First-principles data

| Compound | Space group | Method | Result |
|---|---|---|---|
| ordered Rb1.5Na0.5ZnF4 | P-3m1, no. 164 | r2SCAN meta-GGA | Zn quadrupolar coupling magnitude 12.4 MHz; max. NQR freq. (Zn) 3.73 MHz |
| ScTi2AlC | P4/mmm | r2SCAN meta-GGA | Ti quadrupolar coupling magnitude 78.0 MHz; max. NQR freq. (Ti) 16.7 MHz; zz component of the Al electric-field-gradient tensor in its principal axis system 0.40 ×10²¹ V/m²; quadrupole asymmetry parameter for aluminum 0.00; Al quadrupolar coupling magnitude 1.41 MHz; max. NQR freq. (Al) 0.424 MHz |
| Ag2AlMgS4 | I-4, no. 82 | r2SCAN meta-GGA | Al quadrupolar coupling magnitude 0.320 MHz; max. NQR freq. (Al) 0.096 MHz; zz component of the S electric-field-gradient tensor in its principal axis system -4.23 ×10²¹ V/m²; quadrupole asymmetry parameter for sulfur 0.28; S quadrupolar coupling magnitude 7.10 MHz; max. NQR freq. (S) 3.60 MHz |
| Cr2FeNZn | P4/mmm, no. 123 | r2SCAN meta-GGA | N quadrupolar coupling magnitude 0.648 MHz; max. NQR freq. (N) 0.486 MHz |
| CaCu2O3 | Pmmn | r2SCAN meta-GGA | Cu quadrupolar coupling magnitude 24.0 MHz; max. NQR freq. (Cu) 12.3 MHz |
| ClO6PaTe | Imma, no. 74 | r2SCAN meta-GGA | Cl quadrupolar coupling magnitude 121 MHz; max. NQR freq. (Cl) 60.6 MHz |
| C14H10MnN6Ni | C2/m, no. 12 | r²SCAN+rVV10 | Ni quadrupolar coupling magnitude 14.6 MHz; max. NQR freq. (Ni) 7.29 MHz |
| Hf2TiNiPd3As4 | Pm | r2SCAN meta-GGA | Ni quadrupolar coupling magnitude 14.0 MHz; max. NQR freq. (Ni) 7.09 MHz |
| BaIn9Ru2 | P6/mmm, no. 191 | r2SCAN meta-GGA | Ru quadrupolar coupling magnitude 43.8 MHz; max. NQR freq. (Ru) 13.1 MHz |
| AsNiP | P21/c, no. 14 | r2SCAN meta-GGA | As quadrupolar coupling magnitude 45.7 MHz; max. NQR freq. (As) 23.3 MHz; zz component of the P electric-field-gradient tensor in its principal axis system 3.42 ×10²¹ V/m²; quadrupole asymmetry parameter for phosphorus 0.06 |
| Ca2GaMnS5 | Cmc21, no. 36 | r2SCAN meta-GGA | Ga quadrupolar coupling magnitude 17.5 MHz; max. NQR freq. (Ga) 9.39 MHz |
| LaMnOSe2 | C2/m, no. 12 | r2SCAN meta-GGA | O quadrupolar coupling magnitude 2.56 MHz; max. NQR freq. (O) 0.765 MHz |
| Ge4Ir3La2Pd | P-4m2, no. 115 | r2SCAN meta-GGA | Pd quadrupolar coupling magnitude 94.9 MHz; max. NQR freq. (Pd) 28.5 MHz |
| Cu2RbSb2Y | P-3m1, no. 164 | r²SCAN+rVV10 | Sb quadrupolar coupling magnitude 111 MHz; max. NQR freq. (Sb) 33.4 MHz |
| Ge3Ir4ScSr2 | P-4m2, no. 115 | r2SCAN meta-GGA | Sc quadrupolar coupling magnitude 8.77 MHz; max. NQR freq. (Sc) 1.88 MHz |
| AlGe3Ti5 | P63/mcm, no. 193 | r2SCAN meta-GGA | Al quadrupolar coupling magnitude 1.64 MHz; max. NQR freq. (Al) 0.491 MHz |